tetragonal MgAgAuGeS₄ (I-4, tetragonal); r²SCAN; enthalpy of formation -0.6 eV per atom
tetragonal CuSbAs₂ (I-42d, tetragonal); HISS (remark: doubtful); theoretical smallest direct gap 0.315 eV
rhombohedral Lu₂BiSbO₆ (R3, rhombohedral), (0001) plane strained biaxially by -0.5%; r²SCAN; low-frequency dielectric constant 10
tetragonal Hf₃Cu (P4/mmm, tetragonal); HSE; elastic constant C13 83.16 GPa; elastic constant C33 167.6 GPa; elastic constant C44 66.54 GPa; isotropic Poisson ratio (VRH) 0.277; aggregate compressional wave velocity VP 3.924 km/s; polycrystalline transverse sound velocity 2.180 km/s